Ge(100)-(2×1) with the dangling bond of every dimer atom saturated by one H, surface Ge atom (bonded to 3 Ge, and to Zr of the adsorbate; 0.3 Å above the adsorbate-free surface's top heavy atom) beside the adsorbed product of the step Ge-H* + ZrCp(NMe2)3 → Ge-Zr(C5H5)(NMe2)2* + HNMe2, coverage 0.78 per nm²
functional: r2SCAN on r2SCAN+rVV10 geometries
remark: the product may have lower forms
ground-state QTAIM charge of Ge: -0.28 e
Ge Bader charge (core-hole state, incl. hole charge): -0.54 e